First-principles data

single Ni atom adsorbed on the Al(111) surface at a biaxial tensile strain of 1.5%
functional: transition-state theory on r2SCAN+rVV10
remark: not checked against measurements; the prefactor is assumed, and may be tenfold off
rate per path of exchange with a surface atom (25 °C): 1e+11 s⁻¹

isolated Y adatom on Au(111)
functional: transition-state theory on r2SCAN+rVV10
remark: this method missed its lab check on barriers; the prefactor is assumed, and may be tenfold off
rate per path of exchange with a surface atom (25 °C): 3.9e+06 s⁻¹
rate per path of exchange with a surface atom (100 °C): 5.9e+07 s⁻¹
rate per path of exchange with a surface atom (250 °C): 1.3e+09 s⁻¹
rate per path of exchange with a surface atom (400 °C): 7.1e+09 s⁻¹